DFT results

[r²SCAN+rVV10] orthorhombic VCl2·2H2O (No. 63): formation energy = -1.29 eV/atom
[r²SCAN+U] SrCo3O6 (C2221): formation energy = -1.62 eV/atom
[r²SCAN+rVV10] trigonal Fe1 H1 Mg3 O5 (No. 164): formation energy = -2.37 eV/atom
[PBE0] hexagonal Ag1 F6 Lu1 Pb1 (No. 190): formation energy = -2.93 eV/atom
[r²SCAN+rVV10] monoclinic Hf1 K2 Mg1 Se4 (No. 10): formation energy = -1.55 eV/atom
[r²SCAN] Eu2BiAs (P63/mmc): formation energy = -1.13 eV/atom
[r²SCAN] monoclinic B1 Hf1 Ru5 (No. 10), ISPIN = 1: formation energy = -0.27 eV/atom
[r²SCAN] K2AgBi (Cmcm): formation energy = -0.42 eV/atom
[r²SCAN] Sr2ZnSb2 (Pmmn): formation energy = -1.01 eV/atom
[r²SCAN] monoclinic Mg2 Ni6 Y11 (No. 8): formation energy = -0.23 eV/atom
[HSEsol] tetragonal Ag1 Br1 Cl2 Cs1 (No. 139): formation energy = -1.11 eV/atom
[r²SCAN+U] monoclinic Fe2 Li3 Mn1 O6 (No. 12): formation energy = -1.99 eV/atom